BeMgCd2Te4 (P-42m, tetragonal) by MACE-MPA-0 (machine-learned potential) => formation energy per atom -0.52 eV per atom
BeCd3Se4 (P-43m, cubic) by DFT (PBEsol) => maximum zone-centre vibrational frequency of the computational cell 431.7 cm-1